DFT results

Crystal; Symmetry; Case; Functional; Remark; Single stable charge state of the dopant [e]
luzonite-type Ga0.75Al0.25As; -; Sb replacing As (Sb_As), an ordered alloy; HSE06; -; 0.00
zinc-blende GaSb; No. 216; Bi replacing Sb (Bi_Sb); HSE06; -; 0.00
BiSbTe3; No. 10; Pd interstitial (Pd_i), an ordered alloy; DD-RSH-CAM; "a lower state may be missing; a further charge may be stable; this method missed its lab check"; 0.00
rhombohedral Bi2Te3; R-3m; La on Bi's site; r2SCAN+rVV10 with HSE06 band edges; this method missed its lab check; 0.00